Calculated properties

Li$_2$AuTaTe$_4$ (P222); the learned potential PET-MAD, at its own relaxed structure and not DFT's; volume after relaxation with a machine-learning potential only: 30.89 A^3/atom; ML-potential formation energy at its own relaxed geometry: -0.598 eV per atom; energy relative to competing phases after MLIP-only relaxation: 52 meV per atom
LaFeMoO$_6$ (P2$_1$/m); a learned potential, which relaxed it where DFT didn't; volume after relaxation with a machine-learning potential only: 12.86 A^3/atom; ML-potential formation energy at its own relaxed geometry: -2.498 eV per atom; energy relative to competing phases after MLIP-only relaxation: 55 meV per atom
LaNb$_3$O$_6$ (Immm); a learned potential, which relaxed it where DFT didn't; volume after relaxation with a machine-learning potential only: 12.61 A^3/atom; ML-potential formation energy at its own relaxed geometry: -2.864 eV per atom; energy relative to competing phases after MLIP-only relaxation: 94 meV per atom
Mn$_2$OF$_2$ (Cc); a learned potential, which relaxed it where DFT didn't; volume after relaxation with a machine-learning potential only: 12.51 A^3/atom; ML-potential formation energy at its own relaxed geometry: -2.543 eV per atom; energy relative to competing phases after MLIP-only relaxation: 65 meV per atom
Lu$_2$SeO$_6$ (I$\bar{4}$2m); a learned potential, which relaxed it where DFT didn't; volume after relaxation with a machine-learning potential only: 12.66 A^3/atom; ML-potential formation energy at its own relaxed geometry: -2.594 eV per atom; energy relative to competing phases after MLIP-only relaxation: 55 meV per atom
MoOsSi$_3$ (I4mm); the learned potential PET-MAD, at its own relaxed structure and not DFT's; volume after relaxation with a machine-learning potential only: 13.13 A^3/atom; ML-potential formation energy at its own relaxed geometry: -0.317 eV per atom; energy relative to competing phases after MLIP-only relaxation: 139 meV per atom
ScTiRu$_6$B (F$\bar{4}$3m); the learned potential PET-MAD, at its own relaxed structure and not DFT's; volume after relaxation with a machine-learning potential only: 13.84 A^3/atom; ML-potential formation energy at its own relaxed geometry: -0.280 eV per atom; energy relative to competing phases after MLIP-only relaxation: 197 meV per atom
Cs$_3$MgCl$_5$ (I4/mcm); the learned potential PET-MAD, at its own relaxed structure and not DFT's; volume after relaxation with a machine-learning potential only: 35.05 A^3/atom; ML-potential formation energy at its own relaxed geometry: -2.275 eV per atom; energy relative to competing phases after MLIP-only relaxation: 6 meV per atom
Ta$_4$NiC$_3$S$_2$ (R$\bar{3}$m); a learned potential, which relaxed it where DFT didn't; volume after relaxation with a machine-learning potential only: 12.74 A^3/atom; ML-potential formation energy at its own relaxed geometry: -0.767 eV per atom; energy relative to competing phases after MLIP-only relaxation: 69 meV per atom
CuMnPO$_5$ (C2/c); a learned potential, which relaxed it where DFT didn't; volume after relaxation with a machine-learning potential only: 10.71 A^3/atom; ML-potential formation energy at its own relaxed geometry: -1.977 eV per atom; energy relative to competing phases after MLIP-only relaxation: 25 meV per atom
Cs$_2$Cu$_3$Mn$_2$F$_{12}$ (P$\bar{1}$); a learned potential, which relaxed it where DFT didn't; volume after relaxation with a machine-learning potential only: 16.82 A^3/atom; ML-potential formation energy at its own relaxed geometry: -2.386 eV per atom; energy relative to competing phases after MLIP-only relaxation: 91 meV per atom
Cs$_2$CaSn$_4$ (C2/c); a learned potential, which relaxed it where DFT didn't; volume after relaxation with a machine-learning potential only: 41.03 A^3/atom; ML-potential formation energy at its own relaxed geometry: -0.378 eV per atom; energy relative to competing phases after MLIP-only relaxation: 66 meV per atom
MnNiBe (P4/nmm); the learned potential PET-OMATPES, at its own relaxed structure and not DFT's; volume after relaxation with a machine-learning potential only: 11.36 A^3/atom; ML-potential formation energy at its own relaxed geometry: -0.183 eV per atom; energy relative to competing phases after MLIP-only relaxation: 162 meV per atom
V$_2$Mn$_4$Ir$_2$N (P4/mmm); the learned potential PET-OMATPES, at its own relaxed structure and not DFT's; volume after relaxation with a machine-learning potential only: 12.69 A^3/atom; ML-potential formation energy at its own relaxed geometry: -0.524 eV per atom; energy relative to competing phases after MLIP-only relaxation: 88 meV per atom
K$_2$CrP$_2$ (Ibam); a learned potential, which relaxed it where DFT didn't; volume after relaxation with a machine-learning potential only: 25.97 A^3/atom; ML-potential formation energy at its own relaxed geometry: -0.427 eV per atom; energy relative to competing phases after MLIP-only relaxation: 9 meV per atom
LiGaSn (P6$_3$mc); a learned potential, which relaxed it where DFT didn't; volume after relaxation with a machine-learning potential only: 20.90 A^3/atom; ML-potential formation energy at its own relaxed geometry: -0.258 eV per atom; energy relative to competing phases after MLIP-only relaxation: 38 meV per atom
Rb2Pb2S3 (C2/c); a learned potential, which relaxed it where DFT didn't; volume after relaxation with a machine-learning potential only: 33.15 A^3/atom; ML-potential formation energy at its own relaxed geometry: -0.854 eV per atom; energy relative to competing phases after MLIP-only relaxation: 6 meV per atom
Cs$_{13}$Bi$_3$F$_4$ (Im$\bar{3}$m); the learned potential PET-MAD, at its own relaxed structure and not DFT's; volume after relaxation with a machine-learning potential only: 43.84 A^3/atom; ML-potential formation energy at its own relaxed geometry: -1.399 eV per atom; energy relative to competing phases after MLIP-only relaxation: 50 meV per atom
Cu$_3$MoO$_6$ (P1); a learned potential, which relaxed it where DFT didn't; volume after relaxation with a machine-learning potential only: 10.76 A^3/atom; ML-potential formation energy at its own relaxed geometry: -1.173 eV per atom; energy relative to competing phases after MLIP-only relaxation: 90 meV per atom
CsFe$_3$Sb$_5$ (P6/mmm); the learned potential PET-OMATPES, at its own relaxed structure and not DFT's; volume after relaxation with a machine-learning potential only: 27.32 A^3/atom; ML-potential formation energy at its own relaxed geometry: -0.094 eV per atom; energy relative to competing phases after MLIP-only relaxation: 61 meV per atom
Hf$_3$V$_2$Ir$_3$ (P6$_3$/mcm); a learned potential, which relaxed it where DFT didn't; volume after relaxation with a machine-learning potential only: 16.71 A^3/atom; ML-potential formation energy at its own relaxed geometry: -0.730 eV per atom; energy relative to competing phases after MLIP-only relaxation: 75 meV per atom
Cs$_2$Mn$_3$Au$_{12}$Pb$_2$ (R$\bar{3}$m); the learned potential PET-OMATPES, at its own relaxed structure and not DFT's; volume after relaxation with a machine-learning potential only: 21.86 A^3/atom; ML-potential formation energy at its own relaxed geometry: -0.161 eV per atom; energy relative to competing phases after MLIP-only relaxation: 149 meV per atom
Cs2NbVBr6 (P-3m1); the learned potential PET-OMATPES, at its own relaxed structure and not DFT's; volume after relaxation with a machine-learning potential only: 32.26 A^3/atom; ML-potential formation energy at its own relaxed geometry: -1.465 eV per atom; energy relative to competing phases after MLIP-only relaxation: 83 meV per atom
Y$_3$Sn (Pnma); a learned potential, which relaxed it where DFT didn't; volume after relaxation with a machine-learning potential only: 30.47 A^3/atom; ML-potential formation energy at its own relaxed geometry: -0.486 eV per atom; energy relative to competing phases after MLIP-only relaxation: 109 meV per atom
Na$_2$W$_6$O$_{17}$ (Immm); a learned potential, which relaxed it where DFT didn't; volume after relaxation with a machine-learning potential only: 12.16 A^3/atom; ML-potential formation energy at its own relaxed geometry: -2.166 eV per atom; energy relative to competing phases after MLIP-only relaxation: 58 meV per atom
Li$_3$Sc$_6$Pd$_5$Si$_4$ (P$\bar{6}$2m); the learned potential PET-MAD, at its own relaxed structure and not DFT's; volume after relaxation with a machine-learning potential only: 16.77 A^3/atom; ML-potential formation energy at its own relaxed geometry: -0.747 eV per atom; energy relative to competing phases after MLIP-only relaxation: 85 meV per atom